Computed values

1. bare Pnma-NiSi(010) (shortest cell edge along b), surface Si atom (bonded to 4 Ni and Si, and to Cl of the adsorbate; level with the adsorbate-free surface's top heavy atom) beside intact adsorbed AlMeCl2, coverage 0.89 per nm²: r²SCAN+rVV10 (remark: the thin slab distorts; the surface is metastable, as it has a lower form; at best metastable, as a reacted form is lower) smallest bond length d(Si–Ni) 2.27 Å, length of the longest silicon–nickel bond 2.41 Å, bond length d(Si-Si) 2.44 Å, d(Si–Cl_ads) 2.29 Å